| Crystal | Space group | Method | Result |
|---|---|---|---|
| CsNaFeO3 | Cmcm | r²SCAN+U | formation energy -1.57 eV per atom |
| Sc3MnB7 | Cmcm | r2SCAN | bulk modulus 196 GPa |
| Y2Sc2CSb2 | I4/mmm | r2SCAN | colour CIELAB (L*) 64; colour CIELAB (a*) 2; colour CIELAB (b*) -7; colour CIELAB (C*) 7 |
| Ta2Mo3 | R-3m | r2SCAN | interband ε2 (3 eV) 25; interband ε2 (5 eV) 20 |
| K2Ge3Te5 | C2/m | r²SCAN+rVV10 | mean Bader basin volume (K) 22.7 Å³; mean Bader basin volume (Ge) 21.5 Å³; mean Bader basin volume (Te) 44.5 Å³ |
| PdRhVS4 | Imma | r2SCAN | electrons per atom (filled shells, Pd 4d) 8.9; band centre from the Fermi level (filled shells, Pd 4d) -2.89 eV; electrons per atom (filled shells, Rh 4d) 7.8; band centre from the Fermi level (filled shells, Rh 4d) -2.92 eV; electrons per atom (filled shells, V 3d) 3.7; band centre from the Fermi level (filled shells, V 3d) -2.17 eV |
| BaCaGaGeN | P2_1/m | r2SCAN | interband ε2 (3 eV) 11; interband ε2 (5 eV) 7.5 |
| Ba6PdPtAu | P-31c | r2SCAN | states at Fermi level with spin-orbit coupling 0.58 per eV per atom |
| K2CrPu3O12 | C2/m | r2SCAN | site moments (Cr) 2.13 μB |
| Mg2Ni2Zn | P4/mbm | r2SCAN | width of hyperbolic range 0.00 eV; mean interband ε2 from 800 to 2500 nm 21 |
| La2UN4 | Pbam | r2SCAN | energy above hull 0.0 meV/atom; cohesive energy 6.34 eV/atom; density 8.37 g/cm³; formation energy with spin-orbit coupling -1.728 eV/atom |
| SrNi3 | R-3m | r2SCAN | shear modulus 35.9 GPa; Young's modulus 93.2 GPa; Poisson ratio 0.30; density 6.07 g/cm³; hydrostatic bulk modulus 73.5 GPa; universal anisotropy index 4.4 |
| Mg3Pd3AgZn2 | P-62m | r2SCAN | colour CIELAB (L*) 86; colour CIELAB (a*) -1; colour CIELAB (b*) 8; colour CIELAB (C*) 8 |
| Sr2VO4Cl | Pbcm | r2SCAN | gap slope with pressure -11.2 meV/GPa; theoretical gap slope with log volume 0.61 eV; theoretical least direct gap slope with log volume 0.61 eV; hydrostatic bulk modulus 54.8 GPa |
| VCo9Al2 | P4/mmm | r2SCAN | formation energy -0.12 eV per atom |
| AgCdCl3 | C2/m | r²SCAN+rVV10 | energy above hull 28 meV/atom; cohesive energy 2.79 eV/atom; density 4.53 g/cm³ |
| Hf4AlSn | I422 | r2SCAN | formation energy -0.35 eV per atom |
| BaMoF7 | P2_1/c | r²SCAN+U shifted to the HSE06 gap | theoretical onset above band gap 0.62 eV; onset of direct absorption at 10 per μm 5.82 eV; direct absorption at 589 nm 0.00 per μm; efficiency of an ideal solar cell 0.5 μm thick by direct absorption 4.8 % |
| Tl5Ce2Br12 | C2/m | r²SCAN+U | electrons per atom (filled shells, Tl 6s) 1.9; band centre from the valence band top (filled shells, Tl 6s) -4.09 eV; electrons per atom (filled shells, Tl 6p) 0.8; electrons per atom (filled shells, Ce 5d) 1.6; electrons per atom (filled shells, Ce 4f) 1.2; band centre from the valence band top (filled shells, Ce 4f) -0.40 eV |
| Y2PtAl6Si4 | R-3m | r2SCAN | electrons per atom (filled shells, Y 4d) 2.1; band centre from the Fermi level (filled shells, Y 4d) -2.97 eV; electrons per atom (filled shells, Pt 5d) 9.0; band centre from the Fermi level (filled shells, Pt 5d) -4.84 eV; electrons per atom (filled shells, Al 3p) 2.0; band centre from the Fermi level (filled shells, Al 3p) -4.56 eV |
| Sn2O(PO4)2 | Pnma | r2SCAN | formation energy -2.08 eV per atom |
| Li2SrGeSe4 | I-42m | r2SCAN | formation energy -1.31 eV per atom |
| K2NaPuO5 | Immm | r2SCAN | formation energy -2.19 eV per atom |
| TiMo3 | Immm | r2SCAN | field gradient Vzz (Ti) -0.51 ×10²¹ V/m²; field gradient's asymmetry (Ti) 0.29; quadrupole coupling size (Ti) 3.05 MHz; highest NQR line (Ti) 0.648 MHz |
| Li3CeY2Se6 | C2/m | r2SCAN | net magnetic moment 0.08 μB per atom |
| Y3Rh9Sn3P2 | P-62m | r2SCAN | unscreened plasma energy of free electrons 3.29 eV; least unscreened plasma energy over polarisations 1.80 eV; lowest plasmon 17.81 eV; sunlight absorbed by an opaque piece 45 %; daylight through a 10 nm film 26 %; width of hyperbolic range 0.00 eV |
| Bi3SBr7 | P3m1 | r²SCAN+rVV10 | mean electron effective mass 0.49 electron masses |
| Cu2FeCl6 | P-1 | r²SCAN+U+rVV10 shifted to the HSE06 gap | refractive index at 589 nm (at 23° from a) 1.74; refractive index at 589 nm (at 42° from c) 2.27; refractive index at 589 nm (nearly perpendicular to the ac plane) 2.63 |
| BaCoTe2O8 | C2/m | r²SCAN+U | nearest neighbours (Te–O) 1.81 Å; nearest neighbours (Co–O) 2.00 Å; nearest neighbours (Ba–O) 2.75 Å |
| ZrSb(PO4)3 | R3c | r2SCAN | energy above hull 3 meV/atom; cohesive energy 5.56 eV/atom; density 3.38 g/cm³; formation energy with spin-orbit coupling -2.475 eV/atom |
| BaCuCrSe3 | Cmcm | r2SCAN | magnetisation 0.26 T; spin polarisation at Fermi level 80 % |
| Ni(H2PO2)2·6H2O | C2/c | r²SCAN+rVV10 | distance to the next valence band of its spin 0.00 eV; distance to the valence top of the other spin 0.28 eV |